Simulation summary

r²SCAN run on trigonal Rh2Ir in P-3m1 finished: average volume per atom = 13.9 Å³/atom
r²SCAN run on orthorhombic RaLa2H8 in Immm finished: heat of formation = -0.62 eV atom⁻¹
r²SCAN shifted to the HSE06 gap run on monoclinic Pm3OSF5 in Pm finished: principal index of refraction at λ = 589 nm with vibration direction 59° from c = 1.88, n(589 nm) at 29° from the a axis = 1.90, index of refraction along b at a wavelength of 589 nm = 1.97
r²SCAN run on orthorhombic Rb3Rh2O4 in Cmcm finished: DOS effective mass md* of the conduction band = 17 mₑ, effective density of states at the conduction band edge at 300 K = 1.8e+21 cm^-3, energy separation to the next conduction band of the same spin = 0.02 eV, effective mass (holes) = 8.5 mₑ, hole DOS mass mdh = 16 mₑ, NV (300 K) = 1.6e+21 cm^-3
r²SCAN+SOC run on (NH4)2PO2NH2S in P-1 finished: valence-band spin splitting = 0.00 meV, valence-band spin-splitting strength αv = 0.00 eV Å, conduction-band spin splitting = 0.00 meV, conduction-band spin-splitting coefficient α = 0.00 eV Å
r²SCAN+rVV10 run on tetragonal RbKGeI4 in I4mm finished: DOS effective mass md* of the conduction band = 0.80 mₑ, effective density of states at the conduction band edge at 300 K = 1.8e+19 cm^-3, energy difference between the first and second conduction bands = 0.00 eV, effective mass (holes) = 0.12 mₑ, hole DOS mass mdh = 0.49 mₑ, NV (300 K) = 8.6e+18 cm^-3
r²SCAN run on Ba4IrGa3 in Pmm2 finished: elastic stiffness C11 = 59.9 GPa, elastic stiffness C12 = 12.6 GPa, elastic stiffness C13 = 18.0 GPa, elastic stiffness C22 = 49.8 GPa, elastic stiffness C23 = 26.2 GPa, elastic stiffness C33 = 27.5 GPa
r²SCAN run on tetragonal MgAl2GeN4 in I-42m finished: shear modulus G = 109 GPa, modulus of elasticity = 275 GPa, Poisson's coefficient ν = 0.26, density = 3.89 g/cm^3, hydrostatic bulk modulus = 189 GPa, Ranganathan–Ostoja-Starzewski anisotropy index = 1.4